Calculated properties

formula; space group; system; theory; result
Cs2CuF5; I4/mmm; -; DFT (PBE); volume 22 Å³/atom
Sr2Ni2O5; Pbam; -; r2SCAN+U; volume 12 Å³/atom
Li2Mn2O5; P-1; -; DFT (r2SCAN); "largest atomic moment 2.57 μB; lead of parallel spins over the best other order -4 meV per magnetic atom"
Na2Sc2As2O; I4/mmm; -; hybrid DFT (HSE06); calculated least direct gap 0.09 eV
Cs2AgSb; Cmcm; start: HSE06; G₀W₀@HSE06; "least direct gap by G0W0 from HSE06 2.29 eV; excess of the least direct gap over the band gap by G0W0 from HSE06 0.02 eV"
CrNbF6; R-3; -; hybrid DFT (HSE06); calculated least direct gap 1.55 eV
OsSbTe; P2_1/c; -; HSE06 with spin-orbit coupling; calculated band gap 1.4 eV
LaMnGe3; Pm-3m; -; DFT (PBE); magnetic moment 0.5 μB/atom